Crystal & Symmetry & System & Method & Computed direct band gap [eV] \\
\hline
Ga3AlPAs3 (11-20) & P3m1, No. 156 & 7.9 Å film & HISS+SOC & 2.607 \\